LDA gives Cu1 S6 Sc5 Se2 [#160] (remark: doubtful: it includes the strain energy of another functional's geometry) an energy relative to the composition-weighted average of Sc5CuS8 and Sc5CuSe8 in their F-43m forms of 2.113 meV per atom.